DFT results

- zincite (ZnO), pair made of nitrogen replacing oxygen and hydrogen at an interstitial site, most stable configuration of each charge state: DFT-HSE06 (remark: not checked against measurements) lowest eigenvalue of the elastic dipole tensor in charge state +1, with the Fermi level at the VBM (positive for lattice expansion) 7.1 eV, P2 (principal elastic dipole components ordered P1 ≤ P2 ≤ P3, positive = expansive), q = +1, EF = E_VBM 8.2 eV, maximum principal elastic dipole, charge +1, EF − E_VBM = 0 (positive for expansion) 9.7 eV